[SCAN] zircon-type yttrium chromate(V): magnetic moment per atom = 0.2 Bohr magnetons per atom
[r2SCAN+U+rVV10] Cu₃Mg(OH)₆Cl₂ (P3̄m1, #164): magnetic moment per atom = 0.2 Bohr magnetons per atom